DFT results

r²SCAN+rVV10 run on Fm-3m SrF2(111) on R-3m TlBiS2(0001) finished: work of separation = 0.213 J/m², shortest distance across = 3.16 Å, interface dipole = -0.197 eV
r²SCAN+rVV10 run on hexagonal AlN(11-20) with an orthorhombic ZrSi(001) overlayer, fit 2 (remark: this method failed a lab check: work of separation) finished: work of separation = 1.74 J/m²
r²SCAN+rVV10 run on P42/mnm ZnF2(100) on P-4m2 AlInP2(100) [zincblende (110)], fit 2 finished: work of separation = 1.71 J/m², shortest distance across = 1.76 Å, interface dipole = -0.873 eV
r²SCAN+rVV10 run on Fm-3m NaCl(100) on C2/m Y2Si2O7(110) finished: work of separation = 0.568 J/m², shortest distance across = 2.28 Å, interface dipole = -0.585 eV
r²SCAN+rVV10 run on orthorhombic SrGd2O4(001) with a cubic RbBr(100) overlayer finished: work of separation = 0.440 J/m², shortest distance across = 2.87 Å, interface dipole = -0.506 eV
r²SCAN+rVV10 run on β-TeO3(01-12) with a cubic ZnS(110) overlayer finished: work of separation = 1.18 J/m², shortest distance across = 1.90 Å, interface dipole = -2.34 eV
r²SCAN+rVV10 run on P63/mmc GaS(0001) on F-43m BeS(111)B finished: work of separation = 0.417 J/m², shortest distance across = 2.24 Å, interface dipole = -1.06 eV
r²SCAN+rVV10 run on tetragonal Ag2BaGeS4(100) with a rhombohedral CdCl2(0001) overlayer finished: work of separation = 0.188 J/m², shortest distance across = 3.35 Å, interface dipole = -0.267 eV
r²SCAN+rVV10 run on cubic NaF(100) with a tetragonal Ta4N5(001) overlayer (remark: this method failed a lab check: work of separation) finished: work of separation = 0.630 J/m²
r²SCAN+rVV10 run on Fm-3m ScS(100) on Pnma NiGe(001) finished: work of separation = 1.49 J/m², shortest distance across = 2.67 Å, contact potential = -1.84 eV
r²SCAN+rVV10 run on PbFCl-type BaHCl(001) with a hexagonal Sr(0001) overlayer (remark: this method failed a lab check: work of separation) finished: work of separation = 0.341 J/m²
r²SCAN+rVV10 run on rhombohedral InGaZnO4(11-20) with a rock-salt LiH(100) overlayer finished: work of separation = 0.888 J/m², shortest distance across = 1.75 Å, interface dipole = -0.613 eV